Simulation summary

Crystal  Space group  System  Theory  Remark  net spin moment [μB per atom]
trigonal VZr2S3Se3  #156  -  LAK  -  0.11
orthorhombic TiNb2Co  #44  -  r²SCAN  -  0.28
D03 Fe3Ga  Fm-3m  -  r2SCAN+rVV10  -  1.92
tetragonal PtNi2Co3  #123  lattice fixed to that of PtNi2Al3  BEEF-vdW  -  1.20
cubic Ba2RuAlO6  #225  -  rSCAN  not the ground state  0.30
monoclinic Cr2AlGaS6  #8  -  DD-r2SCANH  -  0.60
tetragonal Mn4HgSeTe4  #82  -  HSE06  not the ground state  2.00
MgNiO2  Pmmm  -4.5% uniaxial strain along [001], other dimensions held  mBJ  -  0.00
CsCl-type CoSi  -  under biaxial strain of -0.75% in the (001) plane  MVS  -  0.36
rhombohedral MnCo4Ga3  #166  -  optB86b-vdW  -  0.57
tetragonal Pt8NiPd  #83  under biaxial strain of +1.6% in the (001) plane  LDA  -  0.15
hexagonal Mn2Ge  #194  under biaxial strain of +1% in the (0001) plane  WC  -  1.80
Cu3Ni  I4/mmm  on the lattice of Cu3Al  PBEsol  -  0.00
orthorhombic ScFeO3  #38  -  PBEsol  not the ground state  0.85
rhombohedral Ce2TeH4  #166  -  HSE06  -  0.29
rutile VO2  #136  -1% [110] uniaxial strain  LAK  -  0.33